Computed values

GGA-PBE run on orthorhombic Ba2Bi3 (No. 71) finished: density = 7.53 g/cm³, cohesive energy = 3.06 eV/atom, states at Fermi level = 0.49 per eV per atom
r2SCAN+U run on orthorhombic F6InKNi (No. 33) finished: density = 4.14 g/cm³, energy above competing phases = 13 meV/atom